compound  case  functional  remark  result
bare Ni(111)  surface Ni atom (bonded to 9 Ni, and to Cl of the adsorbate; level with the adsorbate-free surface's top heavy atom; one of 3 alike) beside reacted MoO2Cl2 (split into ClMoO2 (on Ni) and Cl (on Ni)), coverage 1.20 per nm²  r²SCAN ΔSCF on r²SCAN+rVV10 geometries  its lab check passed, but had no case like this; other products may be lower; about the mean of a spin-split line  Ni 2p3/2 relative binding energy (substrate line set to zero) -0.22 eV; initial-state contribution to the substrate-referenced nickel 2p3/2 binding-energy shift -0.30 eV; core-hole screening contribution to the Ni 2p3/2 BE shift relative to the substrate signal 0.08 eV
bare NiSi(010), in the setting Pnma, whose b is the shortest axis  surface Ni atom (bonded to 4 Si, and to I of the adsorbate; 0.2 Å above the adsorbate-free surface's top heavy atom; one of 2 alike) beside reacted HfI4 (split into HfI2 (on Ni and Si), I (on Ni) and I (on Si)), coverage 0.89 per nm²  RPBE ΔSCF on r²SCAN+rVV10 geometries  its lab check passed, but had no case like this; the thin slab distorts; the surface is metastable, as it has a lower form; other products may be lower  Ni 2p3/2 relative binding energy (substrate line set to zero) -0.82 eV